Crystal & Case & Theory & Remark & Mean formation energy per adsorbate (1.1 per nm², against CH4(g) and H2(g)) [eV] & Mean formation energy per adsorbate (4.4 per nm², against CH4(g) and H2(g)) [eV] \\
\hline
an adlayer of atomic C on Si-terminated ZrSi2(021) (axes c < a < b) & 0.92 nm² cell & rev-vdW-DF2 & not checked against measurements & 1.34 & 1.71 \\